DFT results

We ran scalar-relativistic MP2 on a pair of neutral Al and Bi atoms in vacuum (lowest electronic state found, head-on collision, by centre-of-mass energy) (remark: not checked against measurements; lacks spin-orbit coupling, which matters here) and found that its apsis of the collision at 1 eV is 1.967 Å, its apsis of the collision at 3 eV is 1.845 Å, its apsis of the collision at 10 eV is 1.626 Å, its apsis of the collision at 30 eV is 1.367 Å and its apsis of the collision at 100 eV is 1.073 Å.
When an isolated pair of neutral Ni and Mo atoms (lowest electronic state found, head-on collision, by centre-of-mass energy) is calculated with scalar-relativistic LDA (remark: not checked against measurements), the apsis of the collision at 1000 eV is 0.601 Å and the apsis of the collision at 3000 eV is 0.4235 Å.
When an isolated pair of neutral Zr and Pb atoms (lowest electronic state found, head-on collision, by centre-of-mass energy) is calculated with scalar-relativistic Hartree-Fock (remark: not checked against measurements), the apsis of the collision at 300 eV is 0.995 Å, the apsis of the collision at 1000 eV is 0.742 Å and the apsis of the collision at 3000 eV is 0.538 Å.
When an isolated pair of neutral H and F atoms (lowest electronic state found, head-on collision, by centre-of-mass energy) is calculated with scalar-relativistic MP2 (remark: not checked against measurements), the apsis of the collision at 1 eV is 0.606 Å, the apsis of the collision at 3 eV is 0.580 Å, the apsis of the collision at 10 eV is 0.517 Å, the apsis of the collision at 30 eV is 0.4228 Å, the apsis of the collision at 100 eV is 0.2942 Å and the apsis of the collision at 300 eV is 0.1784 Å.
We ran scalar-relativistic PBE0 on an isolated pair of neutral In and Au atoms (lowest electronic state found, head-on collision, by centre-of-mass energy) (remark: not checked against measurements) and found that its apsis of the collision at 1 eV is 1.994 Å, its apsis of the collision at 3 eV is 1.912 Å, its apsis of the collision at 10 eV is 1.748 Å, its apsis of the collision at 30 eV is 1.539 Å, its apsis of the collision at 100 eV is 1.269 Å and its apsis of the collision at 300 eV is 1.012 Å.
We ran scalar-relativistic MP2 on an isolated pair of neutral Ne and Rb atoms (lowest electronic state found, head-on collision, by centre-of-mass energy) (remark: not checked against measurements) and found that its apsis of the collision at 1000 eV is 0.4569 Å and its apsis of the collision at 3000 eV is 0.2985 Å.
We ran scalar-relativistic CCSD(T) on a pair of neutral Be and Ne atoms in vacuum (lowest electronic state found, head-on collision, by centre-of-mass energy) (remark: not checked against measurements) and found that its apsis of the collision at 1000 eV is 0.1995 Å and its apsis of the collision at 3000 eV is 0.1052 Å.
We ran scalar-relativistic ωB97M-V on a pair of neutral Sb and Hg atoms in vacuum (lowest electronic state found, head-on collision, by centre-of-mass energy) (remark: not checked against measurements) and found that its apsis of the collision at 1 eV is 2.370 Å, its apsis of the collision at 3 eV is 2.101 Å, its apsis of the collision at 10 eV is 1.828 Å, its apsis of the collision at 30 eV is 1.570 Å, its apsis of the collision at 100 eV is 1.287 Å and its apsis of the collision at 300 eV is 1.033 Å.
We ran scalar-relativistic Hartree-Fock on a pair of neutral Al and Tc atoms in vacuum (lowest electronic state found, head-on collision, by centre-of-mass energy) (remark: not checked against measurements) and found that its apsis of the collision at 1000 eV is 0.514 Å and its apsis of the collision at 3000 eV is 0.3424 Å.
When an isolated pair of neutral Al and Cl atoms (lowest electronic state found, head-on collision, by centre-of-mass energy) is calculated with scalar-relativistic LDA (remark: not checked against measurements), the apsis of the collision at 1000 eV is 0.4118 Å and the apsis of the collision at 3000 eV is 0.2487 Å.
When a pair of neutral Te and Tl atoms in vacuum (lowest electronic state found, head-on collision, by centre-of-mass energy) is calculated with scalar-relativistic PBE0 (remark: not checked against measurements), the apsis of the collision at 300 eV is 1.043 Å, the apsis of the collision at 1000 eV is 0.781 Å and the apsis of the collision at 3000 eV is 0.573 Å.
We ran scalar-relativistic PBE0 on a pair of neutral Nb and Ta atoms in vacuum (lowest electronic state found, head-on collision, by centre-of-mass energy) (remark: not checked against measurements; lacks spin-orbit coupling, which matters here) and found that its apsis of the collision at 1 eV is 1.707 Å, its apsis of the collision at 3 eV is 1.653 Å, its apsis of the collision at 10 eV is 1.532 Å, its apsis of the collision at 30 eV is 1.368 Å and its apsis of the collision at 100 eV is 1.146 Å.